First-principles data

| crystal | space group | system | method | time of maximum potential energy [fs] | distance of the primary knock-on atom (PKA) from its initial position when the potential energy is highest [Å] | minimum As–As distance reached in the cell [Å] | minimum As–Ga distance reached in the cell [Å] | minimum Ga–Ga distance reached in the cell [Å] |
|---|---|---|---|---|---|---|---|---|
| GaAs | F-43m | recoiling As atom, bonded to 4 Ga, 144-atom cell at 0 K, kicked along [-0.2 -1 -0.57], 29° from pointing at a bonded neighbour, on a line that passes 1.2 Å from the Ga atom 2.1 Å ahead, one trajectory after a recoil of 22.6 eV | r2SCAN molecular dynamics | 178.9 | 3.16 | 2.02 | 1.72 | 2.12 |